First-principles data

Crystal  Case  Functional  min. Cu-Cu bond distance [Å]  Longest Cu-Cu bond distance [Å]  Surface–adsorbate Cu–O bond length [Å]
adsorbate-free Cu(111)  surface Cu atom (bonded to 9 Cu, and to O of the adsorbate; 0.1 Å above the adsorbate-free surface's top heavy atom) beside intact adsorbed MeSO3H, coverage = 1.14/nm2  r²SCAN+rVV10  2.54  2.56  2.14